compound  space group  system  method  remark  result  expt.
MgZn$_3$O$_4$  P3m1  (11$\bar{2}$0) biaxial strain, ε = -1%  DFT-PBEsol  -  lattice parameter a 3.236 Å; lattice constant c 10.26 Å; ρ$_{calc}$ 5.023 g/cc; mean nearest-neighbour (NN) spacing 1.968 Å; minimum first-shell coordination distance d$_{min}$ of Mg 1.956 Å; longest Mg–neighbour distance in the first coordination sphere 1.978 Å  -
HfSn$_3$O$_8$  P$\bar{4}$2m  -  DFT-PBEsol  -  mean atomic volume 11.3 A^3/atom  -
Ti$_2$SiGe  P2/m  -  DFT (r2SCAN)  -  lowest q = 0 optical phonon frequency ν$_{opt}$ (minus sign if imaginary) 95.66 cm^-1  -
Ca2N  R-3m  -  PBE+D3(BJ)  -  lattice parameter a 3.562 Å; lattice constant c 18.78 Å; ρ$_{calc}$ 2.274 g/cc; mean nearest-neighbour (NN) spacing 2.408 Å  a = 3.638 Å (anti-CdCl2 type)
Zn$_4$NSbBr$_2$  I$\bar{4}$m2  -  DFT-PBEsol  -  density of electronic states g(E) within roughly 0.2 eV on either side of the Fermi level 0.271 states/eV per atom  -
Ge5C3  P-43m  -  PET-MAD-S 1.6 (machine-learned potential)  -  Vickers hardness (empirical model) 14.33 GPa; v$_L$ (polycrystal) 6.647 km/s; polycrystalline transverse sound velocity 4.054 km/s; elastic Debye temperature θ$_D$ 548.6 K  -
HfZrS4  -  sheet, +2% uniaxial strain in its plane, at right angles to a shortest lattice vector  DFT-PBE  -  hole eff. mass (directional harmonic avg.) 0.262 mₑ; strain energy E$_s$ 3.414 meV per atom; uniaxial membrane stress (negative in compression) 1.441 N/m  -
Nb$_3$WPt$_4$Si$_4$  Pm  -  MACE-MPA-0 (machine-learned potential)  without LO-TO splitting  ω$_{max}$(Γ) 380 cm^-1  -
ZrNbMo$_2$Si$_4$  Pmmm  -  DFT-PBEsol  -  lattice parameter a 3.439 Å; lattice constant b 4.610 Å; lattice constant c 7.702 Å; ρ$_{calc}$ 6.643 g/cc; mean nearest-neighbour (NN) spacing 2.565 Å  -
Au$_2$InSb  P4/mmm  -  DFT (r2SCAN)  doubtful  density of electronic states g(E) within roughly 0.2 eV on either side of the Fermi level 0.361 states/eV per atom  -
PbSrHfTiO$_6$  Pmm2  constrained to the BaSrHfTiO$_6$ lattice  hybrid DFT (HSE06)  -  computed energy gap 3.74 eV  -
Ge$_2$BiScS$_5$  P3m1  -  rev-vdW-DF2  -  formation energy -0.83 eV/atom  -
Sr$_2$CaMoO$_6$  Fm$\bar{3}$m  under 4 GPa pressure  DFT-PBEsol  -  lattice parameter a 8.143 Å; ρ$_{calc}$ 5.010 g/cc; mean nearest-neighbour (NN) spacing 2.121 Å; minimum first-shell coordination distance d$_{min}$ of O 1.895 Å; longest O–neighbour distance in the first coordination sphere 1.895 Å; volume strain ε$_V$ -2.908 %  -
SiGe  Cc  (010) biaxial strain, ε = -3%  CHGNet 0.3.0 (machine-learned potential)  -  mean atomic volume 21.6 A^3/atom  -
O1-NiO2  P-3m1  -  PBE+D3(BJ)  doubtful  lattice constant c 4.430 Å  -
AlBN2  P3m1  at 16 GPa  DFT-PBEsol  -  lattice parameter a 2.791 Å; lattice constant c 4.601 Å; ρ$_{calc}$ 3.520 g/cc; mean nearest-neighbour (NN) spacing 1.615 Å; minimum first-shell coordination distance d$_{min}$ of Al 1.772 Å; longest Al–neighbour distance in the first coordination sphere 1.856 Å  -